Simulation summary

| Formula | System | Theory | Piezoelectric constant d33 [pm/V] | Piezoelectric constant d31 [pm/V] | Piezoelectric constant d15 [pm/V] | Piezoelectric constant d33,f of a clamped film (along c) [pm/V] |
|---|---|---|---|---|---|---|
| scandium-doped wurtzite AlN (50% of cation sites) with dopants filling consecutive basal planes in turn | fully relaxed Al24Sc24N48 supercell, single-domain | PBEsol | 21.2 | -8.7 | -4.7 | 9.69 |